Crystal & Symmetry & System & Functional & Remark & Substitutional energy [eV] \\
\hline
hexagonal GeNi$_{2}$Sr & P6$_{3}$/mmc, No. 194 & Pd substitutional on Ni ($\mathrm{Pd_{Ni}}$), 1 in 16 & r2SCAN+rVV10 & - & -0.4 \\
orthorhombic Pb$_{4}$SSe$_{3}$ & Cmmm, No. 65 & I substitutional on Se ($\mathrm{I_{Se}}$) (site 1 of 2), 1 in 12 & r²SCAN & doubtful & 0.8 \\
rhombohedral Cl$_{3}$Tc & R$\bar{3}$m, No. 166 & Ru substitutional on Tc ($\mathrm{Ru_{Tc}}$), 1 in 6 & r2SCAN+rVV10 & doubtful: the cells may be in different spin or electronic states, so their differences needn't come from the stated change & 0.9 \\
MgPt5Ga & P4/mmm & Al substituting for Ga, 1 in 4 & r2SCAN+SOC & - & -0.7 \\
orthorhombic Si$_{3}$Ta$_{5}$ & Fmmm, No. 69 & Pd substitutional on Si ($\mathrm{Pd_{Si}}$) (9-fold site), 1 in 12 & optB86b-vdW & doubtful: it includes the strain energy of another functional's geometry & 1.4 \\
akimotoite (MgO$_{3}$Si) & - & Be substitutional on Si ($\mathrm{Be_{Si}}$), 1 in 14 & r²SCAN & - & 6.0 \\
trigonal CdHgS$_{2}$ & P3m1, No. 156 & I substitutional on S ($\mathrm{I_{S}}$) (next to 4 Cd), 1 in 16 & r²SCAN & - & 1.0 \\
MnCoPtZn & F-43m & Au substituting for Co, 1 in 8 & GGA-PBEsol & - & 0.0 \\
orthorhombic ClNa & Immm, No. 71 & Se substitutional on Cl ($\mathrm{Se_{Cl}}$), under +0.75% of biaxial strain in the (110) plane, 1 in 16 & PET-OMat-S (machine-learned potential) & - & 3.4 \\
tetragonal InPd$_{5}$Se & P4/mmm, No. 123 & Br substitutional on Se ($\mathrm{Br_{Se}}$), 1 in 4 & HSE & doubtful: it includes the strain energy of another functional's geometry & 1.8 \\
trigonal AlGa$_{2}$Ni$_{3}$ & P$\bar{3}$m1, No. 164 & Si substitutional on Ga ($\mathrm{Si_{Ga}}$), 1 in 12 & PET-MAD-S 1.6 (machine-learned potential) & - & -0.1 \\
rhombohedral MgO$_{6}$RhSr$_{2}$ & R$\bar{3}$, No. 148 & Cl substitutional on O ($\mathrm{Cl_{O}}$), 1 in 18 & MACE-MPA-0 (machine-learned potential) & not the ground state & 0.6 \\
Ruddlesden-Popper O$_{4}$Sr$_{2}$Ti & I4/mmm, No. 139 & P substitutional on O ($\mathrm{P_{O}}$) (next to 2 Ti), 1 in 20 & r²SCAN & - & 8.6 \\
hexagonal Bi$_{5}$HfLa$_{3}$ & P6$_{3}$/mcm, No. 193 & Ta substitutional on Hf ($\mathrm{Ta_{Hf}}$), 1 in 4 & GGA-PBEsol & - & 1.4 \\
chalcopyrite As$_{2}$CdSn & - & Rh substitutional on Cd ($\mathrm{Rh_{Cd}}$), 1 in 8 & LDA & doubtful: it includes the strain energy of another functional's geometry & 0.6 \\
trigonal Cs$_{2}$O$_{3}$Te & P3, No. 143 & Ga substitutional on Te ($\mathrm{Ga_{Te}}$), 1 in 6 & HSE & doubtful: it includes the strain energy of another functional's geometry & 1.9 \\
chalcopyrite MgSiAs2 & I-42d & Zn substituting for Si, 1 in 10 & MACE-MPA-0 (machine-learned potential) & - & 0.6 \\
SrTa2V2O11 & Cm & Re substituting for Ta (site 2 of 2), 1 in 4 & r2SCAN+rVV10 & - & 5.7 \\
Cu3Au-type MnNi$_{3}$ & - & Ir substitutional on Ni ($\mathrm{Ir_{Ni}}$), 1 in 24 & r²SCAN & - & 0.2 \\
rhombohedral Al$_{4}$C$_{5}$Zr$_{2}$ & R$\bar{3}$m, No. 166 & Mo substitutional on Zr ($\mathrm{Mo_{Zr}}$), 1 in 6 & GGA-PBEsol & - & 2.1 \\
orthorhombic S$_{4}$TaW & Pmmn, No. 59 & Nb substitutional on Ta ($\mathrm{Nb_{Ta}}$), 1 in 4 & HSE06+D3(BJ) & doubtful: it includes the strain energy of another functional's geometry & 0.0 \\
tetragonal OPb & P4/nmm, No. 129 & Re substitutional on Pb ($\mathrm{Re_{Pb}}$), 1 in 16 & r2SCAN+rVV10 & doubtful: it includes the strain energy of another functional's geometry & 2.8 \\
tetragonal AlCaGa$_{3}$ & I4mm, No. 107 & Zn substitutional on Al ($\mathrm{Zn_{Al}}$), 1 in 9 & HSE & - & -0.2 \\
YRh6Si4 & P-6m2 & Pd substituting for Rh (4-fold site), 1 in 18 & GGA-PBEsol & - & 0.1 \\
Zr2Ni2Si3 & P21/m & Ti substituting for Zr (9-fold site), 1 in 8 & r²SCAN & - & 1.0 \\
tetragonal AsBiCa$_{4}$O & I4mm, No. 107 & H substitutional on O ($\mathrm{H_{O}}$), 1 in 5 & WC & doubtful: it includes the strain energy of another functional's geometry & 5.8 \\
Be12Ti & I4/mmm & Hf substituting for Ti, 1 in 4 & r²SCAN & - & -0.1 \\
CsAlTe2 & C2 & Sb substituting for Te (4-fold site), 1 in 16 & GGA-PBEsol & - & 1.8 \\
hexagonal diamond Si & P6$_{3}$/mmc, No. 194 & substitutional Te atom ($\mathrm{Te_{Si}}$), 1 in 72 & vdW-DF-C09 & doubtful: it includes the strain energy of another functional's geometry & 1.7 \\
monoclinic Cu$_{2}$O$_{5}$W & C2/m, No. 12 & S substitutional on O ($\mathrm{S_{O}}$) (4-fold site), 1 in 20 & GGA-PBEsol & doubtful & 1.0 \\
Sc5HfN6 & C2/m & Mo substituting for Sc (site 1 of 3), 1 in 15 & r²SCAN & doubtful & 3.7 \\
V5BGe3 & P63/mcm & Ga substituting for B, 1 in 4 & HSE & - & 2.2 \\